Computed values

Compound	Symmetry	System	Functional	Remark	Solution energy (against bulk Bi) [eV]
Ta<sub>4</sub>N<sub>5</sub>	I4/m, no. 87	Bi<sub>i</sub>	DFT (r2SCAN)	not checked against measurements; it pushes an atom of Ta off its site	7.89